Calculated properties

[DFT (PBEsol)] Nb2Mn (space group P-3m1), (0001) surface, 5.7 Å film (remark: doubtful): density of electronic states g(E) within roughly 0.2 eV on either side of the Fermi level = 1.065 states/eV per atom
[revPBE+D3(BJ)] AlGa5P6(010) slab (space group #8), film 5.8 angstroms in thickness (remark: doubtful: it includes the strain energy of another functional's geometry): surface energy σ = 1.16 J/m^2
[r2SCAN meta-GGA] PtPdGeSi (space group #26), neutral V_{Pt}, 32-atom supercell, elemental reference states (remark: doubtful: it includes the strain energy of another functional's geometry): energy of formation = 1.70 eV
[PBE+D3(BJ)] NbWN2Cl2 (space group Cm), sheet, 2 layers: cleavage energy Ecl = 0.63 J/m^2
[PBE+D3(BJ)] InSb3Te6 (space group #6), sheet, 1 ML: cleavage energy Ecl = 0.47 J/m^2
[DFT (PBE)] CuPt-ordered In0.5Ga0.5Sb(11-20) slab, film 6.8 angstroms in thickness: CBM depth below vacuum = 4.43 eV
[MACE-MPA-0 (machine-learned potential)] CuAlTe2 (space group #166), Cd_{Cu}, 1/7 substitution: substitutional energy = -0.32 eV
[PBE0@PBE] ordered In0.5Ga0.5Se (space group #8): computed minimum direct energy gap = 1.715 eV
[SevenNet-l3i5+D3(BJ) (machine-learned potential)] Cu2InAlO4(010) slab (space group #12), film 6.0 angstroms in thickness: surface energy σ = 1.04 J/m^2
[DFT (PBE)] Ti3MoN2 (space group Imm2), (100) surface, 6.2 Å film (remark: doubtful: it includes the strain energy of another functional's geometry): surface energy σ = 1.81 J/m^2
[DFT (PBEsol)] Ba4Mg2P3Cl3 (space group #12): atomic volume = 31.2 Å3/atom
[PBE+D3(BJ)] In2SbBi (space group #99), neutral F_{i}, 32-atom supercell, elemental reference states: energy of formation = -2.20 eV
[PBE0@PBE] clausthalite (PbSe): computed largest energy gap near the Fermi level = 1.171 eV, computed HOMO-LUMO gap = 1.171 eV [observed: band gap 0.26 eV (halite, 298 K)]
[SevenNet-0 (machine-learned potential)] HfMnGe(10-10) slab (space group #189), film 22.6 angstroms in thickness: surface energy σ = 1.92 J/m^2
[LDA (VWN)] CaZn2Sb2 (space group P-3m1) (remark: doubtful): density of electronic states g(E) within roughly 0.2 eV on either side of the Fermi level = 0.050 states/eV per atom
[r2SCAN meta-GGA] NaAlSi, (100) film, about 8 Å thick, with Sn for the outermost Al: E_vac − EF = 3.80 eV